DFT results

Formula; Symmetry; Method; Se-site bond distance averaged over the first neighbor shell [Å]
Bi₅Ti₂Se₁₂; C2/m, #12; r2SCAN; 2.796
SrCaSe4; P2/c; HSE06; 2.413
Pb2SnZnSe4; Pm; r2SCAN; 2.697